DFT results

Within PBEsol ΔSCF on r2SCAN+rVV10 geometries, a C atom (bonded to 3 H and N; one of 8 alike) of intact adsorbed Hf(NMe2)4 on hydroxylated monoclinic HfO2(001), with 7.6 bridging OH per nm² (coverage 0.95 per nm²) (remark: its lab check passed, but had no case like this; at best metastable, as a reacted form is lower) is found to have a binding energy E_b of the carbon 1s level with respect to the vacuum level of the surface without adsorbates (calibrated to one measured line) of 290.33 eV.